Simulation summary

Ag2Fe2TeS3 (C2) by r2SCAN (remark: not the ground state; doubtful) -> mean distance from the Fe site to its 4 nearest neighbours 2.194 Å